First-principles data

1. near-interface V_O at the cation-terminated In0.5Ga0.5As(001)/Al2O3 interface, 3.3 Å into the amorphous Al2O3 from interface 2, the lower cation-terminated (001) face of In0.5Ga0.5As against Al2O3, at a site bonded to 3 Al: TASK (remark: one site in one model; one charge is only metastable; a nearby site is lower; a lower state of another sort isn't counted; a lower structure may be missing; the same calculation in HSE06 missed its lab check) transition level above valence band of In0.5Ga0.5As (+2/+1) 1.79 eV, transition level above valence band of In0.5Ga0.5As (+2/0) 1.08 eV